Compound & Case & Theory & Remark & Result \\
\hline
α-cristobalite SiO2(101) with 2.4 OSiMe3 and 2.4 OH per nm² & C atom (in a molecule with no bond to the surface; bonded to H, 2 C and Zr; one of 5 alike) of intact adsorbed ZrCp(NMe2)3, coverage 0.61 per nm² & HSE06 ΔSCF on r²SCAN+rVV10 geometries & not checked against measurements; one of several forms of this termination & ΔE_B(C 1s) relative to C(H, 2 C, Zr) in gaseous ZrCp(NMe2)3 -0.72 eV \\
aqueous-phase conversion of [Au(SO4)(H2O)]⁻ to [Au(SO4)(OH)]²⁻ with release of H⁺ & ligand, in any protonation state: sulfate & r²SCAN-D4/SMD//B3LYP-D4 with no outer waters and a literature proton hydration energy & the same calculation in ωB97M-V/SMD missed its lab check; the method's mean absolute error on like measurements is 4.0 log units & ionisation constant pKa at 25 °C 4.0 \\
bare Ag(111) substrate & ordered monolayer of the phosphonic acid C11H23O3P (R-PO(OH)2 → RPO3H* + ½ H2, R = undec-10-enyl) & BEEF-vdW on rev-vdW-DF2 geometries & not checked against measurements; a small difference, which magnifies errors & reaction energy ΔE_r per molecule inserted into the monolayer (from 3.47 to 3.97 molecules/nm², negative if downhill) -1.7 eV; reaction energy ΔE_r per molecule inserted into the monolayer (from 3.97 to 4.63 molecules/nm², negative if downhill) 0.0 eV \\
HfF4 (-111) & reaction Hf* + F* + HNMe2(g) → Hf(NMe2)* + HF(g) at a top Hf atom (originally bonded to 6 F), 1.78 nm² surface cell & HSE06-D3(BJ)//r²SCAN+rVV10 & not checked against measurements & reaction energy for uptake of the ligand 0.68 eV \\